GFN1-xTB (tight binding) run on Pt (space group Fm-3m), +2.25% biaxial strain in the (111) plane finished: total energy per atom referenced to zero strain = -5.767 meV per atom, average in-plane normal stress (+ tensile, − compressive) = -0.444 GPa
DFT-HSE06 run on Al3NiRu2 (space group P-3m1, #164), pressurized to 2.5 GPa finished: lowest Γ-point phonon frequency excluding acoustic modes (imaginary reported as negative) = 208.6 cm-1